First-principles data

With GGA-PBEsol, we obtain for a sheet of Sc4Sb4Se8TeS3 a mean nearest-neighbour distance of 2.674 Å, a vertical distance between the top and bottom atoms of 6.849 Å, a cell parameter a of 7.808 Å, a mean separation ⟨d⟩ between tellurium and its 3 closest neighbors of 2.815 Å and a mean separation ⟨d⟩ between sulfur and its 3 closest neighbors of 2.484 Å. With rVV10, we obtain for a free-standing 2D crystal of PdTaNbSe$_{6}$ in Cm (1 monolayer) a mean nearest-neighbour distance of 2.569 Å, a vertical distance between the top and bottom atoms of 3.966 Å, a cell parameter a of 3.422 Å and a lattice constant b of 19.22 Å. With GGA-PBEsol, we obtain for a free-standing 2D crystal of VCrBr$_{3}$Cl$_{3}$ a mean nearest-neighbour distance of 2.386 Å, a vertical distance between the top and bottom atoms of 3.000 Å, a cell parameter a of 6.133 Å, a lattice constant b of 6.173 Å, a mean separation ⟨d⟩ between chlorine and its 2 closest neighbors of 2.337 Å and a mean separation ⟨d⟩ between bromine and its 2 closest neighbors of 2.496 Å. Calculations on the MnFeO$_{2}$ (001) surface in I4$_{1}$/amd (thickness t = 4.5 Å) with GGA-PBE yield a mean nearest-neighbour distance of 2.146 Å, a geometric slab thickness excluding atomic radii of 2.486 Å and a shortest nearest-neighbor distance of 2.127 Å. Calculations on the Ti$_{2}$CN (11$\bar{2}$0) surface in R$\bar{3}$m (thickness t = 9.0 Å) with GGA-PBEsol yield a mean nearest-neighbour distance of 2.046 Å, a geometric slab thickness excluding atomic radii of 7.573 Å and a shortest nearest-neighbor distance of 1.985 Å. Calculations on the (110) surface of IrNi2Au in Pmmm (8.7 Å film) with GGA-PBE yield a mean nearest-neighbour distance of 2.558 Å, a geometric slab thickness excluding atomic radii of 6.839 Å and a shortest nearest-neighbor distance of 2.461 Å. Calculations on the In$_{3}$PAsSb (100) surface in Imm2 (thickness t = 4.4 Å) with GGA-PBE yield a mean nearest-neighbour distance of 2.609 Å, a geometric slab thickness excluding atomic radii of 4.408 Å and a shortest nearest-neighbor distance of 2.507 Å. With GGA-PBEsol, we obtain for the Hg$_{2}$P$_{3}$Cl (001) surface in C2/c (thickness t = 3.7 Å) a mean nearest-neighbour distance of 2.356 Å, a geometric slab thickness excluding atomic radii of 2.292 Å and a shortest nearest-neighbor distance of 2.177 Å. Calculations on the La$_{2}$ScFeO$_{6}$ (11$\bar{2}$0) surface in P$\bar{6}$m2 (thickness t = 3.8 Å) with GGA-PBE (remark: not the ground state) yield a mean nearest-neighbour distance of 1.987 Å, a geometric slab thickness excluding atomic radii of 1.992 Å and a shortest nearest-neighbor distance of 1.824 Å. With GGA-PBE, we obtain for a (0001)-oriented film of Cu (about 13 Å thick, with palladium in place of the outermost copper) a mean nearest-neighbour distance of 2.567 Å, a vertical distance between the top and bottom atoms of 10.70 Å and a d$_{NN}$ between a substituted site and the rest of the film of 2.670 Å. Calculations on the TiMoAl$_{4}$ (100) surface in P2/m (thickness t = 12.2 Å) with GGA-PBE yield a mean nearest-neighbour distance of 2.671 Å, a geometric slab thickness excluding atomic radii of 10.48 Å and a shortest nearest-neighbor distance of 2.616 Å. Calculations on the ferroelectric LiTaO$_{3}$ (11$\bar{2}$0) surface (thickness t = 5.1 Å) with DFT-LDA yield a mean nearest-neighbour distance of 1.852 Å, a geometric slab thickness excluding atomic radii of 4.733 Å and a shortest nearest-neighbor distance of 1.799 Å. With GGA-PBE, we obtain for the (100) surface of alpha-CdSO4 in Pmn21 (6.6 Å film) a mean nearest-neighbour distance of 1.618 Å, a geometric slab thickness excluding atomic radii of 5.619 Å and a shortest nearest-neighbor distance of 1.486 Å. Calculations on the ordered In$_{0.8}$Ga$_{0.2}$Te (100) surface in C2/m (thickness t = 6.2 Å) with GGA-PBEsol yield a mean nearest-neighbour distance of 2.889 Å, a geometric slab thickness excluding atomic radii of 5.256 Å and a shortest nearest-neighbor distance of 2.692 Å. Calculations on the AgAl$_{6}$ (100) surface in C2/m (thickness t = 8.7 Å) with GGA-PBEsol yield a mean nearest-neighbour distance of 2.747 Å, a geometric slab thickness excluding atomic radii of 7.735 Å and a shortest nearest-neighbor distance of 2.725 Å. Calculations on the CrSi$_{2}$ (0001) surface in P6$_{4}$22 (thickness t = 8.5 Å) with GGA-PBE (remark: doubtful) yield a mean nearest-neighbour distance of 2.398 Å, a geometric slab thickness excluding atomic radii of 6.462 Å and a shortest nearest-neighbor distance of 2.338 Å. With GGA-PBEsol, we obtain for the (100) surface of Ga2AlPAs2 in I-4m2 (7.9 Å film) a mean nearest-neighbour distance of 2.389 Å, a geometric slab thickness excluding atomic radii of 6.526 Å and a shortest nearest-neighbor distance of 2.324 Å. Calculations on a free-standing 2D crystal of Zr$_{3}$TaSe$_{8}$ in P2/m (1 monolayer) with PBE+D3(BJ) yield a mean nearest-neighbour distance of 2.646 Å, a vertical distance between the top and bottom atoms of 3.280 Å, a cell parameter a of 3.662 Å and a lattice constant b of 12.71 Å. With GGA-PBEsol, we obtain for the Pt2Mo-type VNi$_{2}$ (110) surface in Immm (thickness t = 10.2 Å) a mean nearest-neighbour distance of 2.429 Å, a geometric slab thickness excluding atomic radii of 8.078 Å and a shortest nearest-neighbor distance of 2.411 Å. With GGA-PBE, we obtain for the (010) surface of LaTiSi2 in Pmc21 (18.9 Å film) a mean nearest-neighbour distance of 2.618 Å, a geometric slab thickness excluding atomic radii of 17.26 Å and a shortest nearest-neighbor distance of 2.387 Å. With r²SCAN+D3(BJ), we obtain for a free-standing 2D crystal of ordered GaSe$_{0.5}$S$_{0.5}$ in P3m1 (2-layer stack) a mean nearest-neighbour distance of 2.393 Å, a vertical distance between the top and bottom atoms of 12.56 Å and a mean layer spacing of 7.899 Å. Calculations on the ordered Ta$_{0.5}$Nb$_{0.5}$C (11$\bar{2}$0) surface in R$\bar{3}$m (thickness t = 7.9 Å) with GGA-PBEsol yield a mean nearest-neighbour distance of 2.140 Å, a geometric slab thickness excluding atomic radii of 6.294 Å and a shortest nearest-neighbor distance of 2.069 Å. With GGA-PBEsol, we obtain for the HfMoN$_{2}$ (11$\bar{2}$0) surface in P$\bar{6}$m2 (thickness t = 3.6 Å) a mean nearest-neighbour distance of 2.031 Å, a geometric slab thickness excluding atomic radii of 2.405 Å and a shortest nearest-neighbor distance of 2.008 Å. Calculations on the β-Sn$_{3}$N$_{4}$ (0001) surface (thickness t = 8.7 Å) with GGA-PBE yield a mean nearest-neighbour distance of 2.026 Å, a geometric slab thickness excluding atomic radii of 7.688 Å and a shortest nearest-neighbor distance of 1.967 Å.